DFT results

- CHC* + O* → C2* + OH* on Ru(10-15): r²SCAN+rVV10//rev-vdW-DF2 (remark: not checked against measurements) reaction energy (each species adsorbed separately) 0.33 eV
- gaseous BiCl2(NiPr2): PBE0-D3(BJ) dipole moment 4.41 D, HOMO energy -6.51 eV, calculated HOMO-LUMO gap 4.81 eV, zero-point energy 515.6 kJ/mol, standard entropy at 298 K 517 J/(mol K), harmonic wavenumber of the strongest infrared band 3105 cm-1
- the reaction Ta(CO)2* → Ta(CO)* + CO* on Al-terminated Al3Ta(110): harmonic transition-state theory on rev-vdW-DF2 (remark: this method missed its lab check on barriers) log10 of the forward rate constant in s⁻¹ (200 °C) -2.5, log10 of the forward rate constant in s⁻¹ (300 °C) 0.2, log10 of the forward rate constant in s⁻¹ (400 °C) 2.0, log10 of the backward rate constant in s⁻¹ (300 °C, per site at unit coverages) 9.7
- the gas-phase dissociative ionization e⁻ + FeS → Fe + S⁺ + 2 e⁻: r²SCAN-D4//ωB97X-D3(BJ) (remark: not checked against measurements) thermochemical threshold energy at 0 K 14.28 eV
- low quartz (silica), Ir dopant on a Si site, M_tot = 2 μ_B at q = -1, M_tot = 1 μ_B at q = -2: DD-r²SCAN transition level above valence band (-1/-2) 8.21 eV, transition level below conduction band (-1/-2) 2.37 eV
- a-InGaZnO4 at a low density of 5.24 g/cm³, In atom (with a share of the trapped electrons; neighbours O at 2.14, 2.22 and 2.27 Å; nearest metal Zn at 2.80 Å; 3.99 Å from the defect) at interstitial H (charge -1; as a hydroxyl; nearest metals Ga at 2.3 Å, Zn at 2.6 Å, Ga at 2.7 Å, Ga at 3.0 Å and In at 3.6 Å): r²SCAN ΔSCF (remark: not checked against measurements; a learned potential made the glass; metals trap two of the electrons, and in HSE06 such forms are almost never as stable as charge +1; without the cell's charged background, about 0.2 eV higher per unit of positive charge) core-level In 3d binding-energy shift (relative to its element's mean in the defect-free film) -0.23 eV
- amorphous TiO2 with 4.1 OH per nm², tricarbonyl(trimethylenemethane)ruthenium adsorbed on a full inhibitor layer of butanethiol (bound by BuSH + OH* → C4H9S* + H2O; 2.7 per nm²), less one molecule per cell,, 1.46 nm² cell: r²SCAN+rVV10 (remark: one patch of a glass that a learned potential made) shortest distance from the molecule's H to the surface's O 2.40 Å, height of the precursor's Ru above the undisturbed layer's top heavy atom 1.4 Å, net Bader charge of the adsorbed molecule -0.01 e
- CH3N(CH2)CCH2(ads) → CH2CN(CH2)CH2(ads) + H(ads) on Si-terminated NiSi2(111): RPBE//rev-vdW-DF2 (remark: not checked against measurements) reaction energy (each species adsorbed separately) 0.08 eV